YBC in Cmcm, No. 63 by GGA-PBEsol -> ρ(300 K) for 8 nm × 8 nm wire 39.7 micro-ohm cm
Cu3In2Al in P6/mmm by GGA-PBEsol -> ρ(300 K) for 8 nm × 8 nm wire 15.9 micro-ohm cm
beta1-NiZn in P4/mmm by GGA-PBEsol -> ρ(300 K) for 8 nm × 8 nm wire 10.6 micro-ohm cm
Bi3YLa2Te2 in I4/mmm, No. 139 by GGA-PBEsol -> ρ(300 K) for 8 nm × 8 nm wire 44.1 micro-ohm cm
Pd2Ca2Li in Immm, No. 71 by GGA-PBEsol -> ρ(300 K) for 8 nm × 8 nm wire 13.1 micro-ohm cm
OsRuTi2 in Fm-3m, No. 225 by GGA-PBEsol -> ρ(300 K) for 8 nm × 8 nm wire 23.9 micro-ohm cm
AlBeTh2Si2 in Imm2, No. 44 by GGA-PBEsol -> ρ(300 K) for 8 nm × 8 nm wire 31.9 micro-ohm cm
TiCuGa2 in P4/mmm by GGA-PBEsol -> ρ(300 K) for 8 nm × 8 nm wire 20.4 micro-ohm cm